Simulation summary

Ru4O3F9 (P1) / DFT (r2SCAN) / distance to the next valence band of its spin: 0.05 eV
YInO3 (yttrium indium oxide) (No. 194) / r²SCAN + SOC / valence spin splitting: 0.00 meV / valence spin splitting coefficient α: 0.00 eV Å / conduction spin splitting: 0.00 meV / conduction spin splitting coefficient α: 0.00 eV Å
Y6SiS4 (No. 63) / DFT (r2SCAN) / formation energy: -1.84 eV/atom
CuGdSrTe3 (No. 63) / r²SCAN+rVV10 / volume: 29.7 Å³/atom
Ti2VMo5 (I4/mmm) / DFT (r2SCAN) / interband ε2 (3 eV): 20 / interband ε2 (5 eV): 14
Au3Rh3Sc2 (No. 47) / DFT (r2SCAN) / field gradient Vzz (Sc): 0.44 ×10²¹ V/m² / field gradient's asymmetry (Sc): 0.01 / quadrupole coupling size (Sc): 2.36 MHz / highest NQR line (Sc): 0.506 MHz
C15H10F5NO (Cc) / r²SCAN + SOC / valence spin splitting: 0.00 meV / conduction spin splitting: 0.00 meV
Al5Cu5La2 (No. 47) / DFT (r2SCAN) / bulk modulus: 101 GPa